{"formula": "non-crystalline InGaZnO4", "case": "Zn atom (bonded to 4 O; 3.47 Å from the defect) at an O vacancy (charge +2; the missing O was bonded to 1 In, 1 Ga and 2 Zn; nearest metals Zn at 1.9 Å, Ga at 2.1 Å, Zn at 2.5 Å, In at 3.0 Å and Ga at 3.1 Å)", "xc": "HSE06 on r2SCAN geometries", "remark": "such values missed their lab check; a learned potential made the glass", "⁶⁷Zn quadrupolar coupling constant C_Q [MHz]": -31.8}